Within HSE06 on r²SCAN geometries, a Ga atom (bonded to 5 O at 1.90 to 2.01 Å) in amorphous-phase InGaZnO4 (defect-free, melt-quenched sample 4) (remark: such values missed their lab check; a learned potential made the glass; the sign means little, as η is near 1) is found to have a quadrupole coupling C_Q of ⁷¹Ga of 9.5 MHz.